| compound | symmetry | method | V/N [Å³ per atom] |
|---|---|---|---|
| HfSnSi2O8 | I-4m2, No. 119 | GGA-PBE | 11.0 |
| Ca2SeSO2 | R3m, No. 160 | SevenNet-l3i5 (machine-learned potential) | 20.4 |
| ZrHf3O8 | Cmmm, No. 65 | MACE-MPA-0 (machine-learned potential) | 12.9 |
| CoPtNi4Cu2 | P3m1, No. 156 | EAM (force field) | 11.6 |